Computed values

| Formula | Symmetry | Case | Method | Remark | net magnetization [μB per atom] |
|---|---|---|---|---|---|
| HfTi₂Au₉ | P3̄m1 | - | r2SCAN | - | 0.35 |
| PrYO2 | R-3m | - | PBEsol | - | 0.52 |
| BaTiMnBi₂O | Pmmm | - | HSE06 | doubtful: the cells may be in different spin or electronic states, so their differences needn't come from the stated change | 0.51 |
| Ca₃VO₄ | Cmmm | - | MS2 | not the ground state | 0.38 |
| Fe2P2O7 | C2/m | - | mTASK | - | 0.73 |
| CrNi5 | Cmmm | - | optB86b-vdW | - | 0.28 |
| TiV₂MoO₆ | R3 | biaxial ε_∥ = +1.2%, (112̄0) plane | HSE06 | doubtful | 0.20 |
| ZrNi₂Cu₃ | P6/mmm | with the lattice vectors of ZrNi₂Zn₃ | r2SCAN | - | 0.00 |
| Sr₂FeO₂F₂ | I4/mmm | [110] axis strained by -3.6%, remaining dimensions unchanged | optB88-vdW | - | 0.45 |
| TiCr₃N₄ | Pm3̄m | - | BEEF-vdW | not the ground state | 1.00 |
| CsCl-type cobalt monosilicide | - | applied [001]–[110] shear of +4.5% | r2SCAN | - | 0.46 |
| Sr2CrNbO6 | C2/m | - | r2SCAN+rVV10 | not the ground state | 0.30 |
| CuAg₃Br₄Cl₄ | C2/m | - | LDA | - | 0.00 |
| Fe3Al2Si | P4/mmm | - | BEEF-vdW | doubtful: it relaxed to a cell whose proportions differ from the given one's by over 8% | 0.16 |
| W₃Pt₆Co₂Cu | Cmmm | - | PBEsol | - | 0.37 |
| FeRu₂In | R3̄m | - | HSE06 | - | 0.00 |